Simulation summary

We ran r2SCAN on HSE06 geometries on calcium at the gallium position in β-Ga$_{2}$O$_{3}$ (#12) (charge +1, spin 1, on the Ga site with 6 O at a mean 2.00 Å, about C1 symmetry) and found that its summed spin population Σρ(Ca) is 0.00 electrons, its summed spin population Σρ(Ga) is -0.04 electrons and its summed spin population Σρ(O) is 2.05 electrons. We ran DD-PBE0 on HSE06 geometries on calcium at the tin position in cassiterite (O$_{2}$Sn) (charge +1, spin 3/2, about Cs symmetry) (remark: the ground state is unsure) and found that its summed spin population Σρ(Ca) is -0.01 electrons, its summed spin population Σρ(O) is 3.06 electrons and its summed spin population Σρ(Sn) is -0.05 electrons. When cadmium at the gallium position paired with calcium at the gallium position in GaN (charge +1, spin 3/2, about C1 symmetry) is calculated with PBEsol on HSE06 geometries (remark: a state with opposed spins is lower; the ground state is unsure), the summed spin population Σρ(Ca) is 0.05 electrons, the summed spin population Σρ(Cd) is 0.07 electrons, the summed spin population Σρ(Ga) is 0.01 electrons and the summed spin population Σρ(N) is 2.87 electrons.